PBEsol predicts that rutile-structured TiO2 with O-site S substitution (1 in 8 f.u.) (stress-free, space group Cm, the ideal rutile cell's axes a ≤ b) (remark: the same calculation in PBEsol on the r2SCAN+rVV10 structure missed its lab check) has an aa component of the electronic dielectric tensor of 7.18, an ε_∞ (E ∥ b) of 7.14 and an optical permittivity ε_∞ along c of 9.14.

r²SCAN+rVV10 gives Sr-for-Zn substitution at the (21-30) 180° domain wall of wurtzite-structure ZnO (IDB* inversion domain boundary, kinks every 2½ unit cells, wall step by motion of these kinks, defect charge 0, 1 defect per 89 Å² of wall) (remark: not checked against measurements) an E_b (wall step through the defect, easier direction) of 0.378 eV, an energy barrier for the DW to step through the point defect, hard direction of motion of 0.391 eV, an overall energy barrier for the domain wall to pass the defect, easier direction of 0.692 eV, an overall activation energy for the domain wall to cross the defect, harder direction of 0.710 eV and a ΔE‡ for motion of the undefected domain wall, same area of wall of 0.491 eV.

r²SCAN+rVV10 gives initially bare monoclinic HfO2(-111), after replacing 1.5 O per nm² by 2 F each (1.31 nm² cell) an initial mean Bader charge of surface Hf later bonded to 1 added F of 2.69 e, a mean atoms-in-molecules (AIM) Bader charge after the modification for surface Hf having 1 added F in its coordination shell of 2.75 e, an avg. Hf-O back bond length, surface before modification, intact bonds, surface Hf with 1 added F of 2.158 Å and a mean Hf–O back-bond length after modification, intact back bonds of surface Hf bonded to 1 added F of 2.146 Å.

LC-ωPBE-D3(BJ)/SMD//B3LYP-D4 predicts that OH⁻ attack on a Ga(OH)2(H2O)-OGa(OH)2(H2O) cluster representing Ga2O3 with Ga–O bond rupture in aqueous medium (extra explicit H2O: 3, etchant: 1 mol/L, reaction type: hydrolysis) (remark: this method missed its lab check; includes the metal's uptake of water; the metal may hold too few waters; forms with a further bridge, which can be much lower, were left out) has a ΔG_RC relative to isolated reactants (T = 25 °C) of -47.5 kJ mol⁻¹, a free energy barrier to Ga–O bond breaking measured from the isolated reactants at 25 °C of -17.9 kJ mol⁻¹ and a product-complex free energy at 25 °C, referenced to the free reactants of -35.7 kJ mol⁻¹.